Computed values

We ran DFT-PBEsol on the band of the Si-O stretch of OH bonded to Si (mixed with the motion of the slab's own bonds; Si-O stretch of O bonded to Mo and Si; the higher in wavenumber of 2 such; 4 modes per cell) at the reacting site after the step O-H* + O-MoOCl3* → (O)2MoOCl2* + HCl (earlier: MoOCl4 binds at O-H and loses Cl as HCl) on SiO2 (amorphous, surface OH: 4.1 nm⁻²) (1.5 nm² supercell) (remark: not checked against measurements; one small patch, and a learned potential made the glass; another conformer than in r2SCAN+rVV10; the product may have lower forms) and found that its IR intensity per cell from the dynamic dipole normal to the surface is 390 km/mol.
We ran DFT-PBEsol on the band of the Hf-N stretch of N bonded to two C and Hf (mixed with the rock of CH3 bonded to C; 2 modes per cell) at the reacting site after the step Si-H* + Hf(NEtMe)4 → Si-Hf(NEtMe)3* + HNEtMe on H-terminated Si(111) (one H per surface Si atom) (1.2 nm² supercell) (remark: not checked against measurements; the product may have lower forms) and found that its IR intensity per cell from the dynamic dipole normal to the surface is 0.0 km/mol.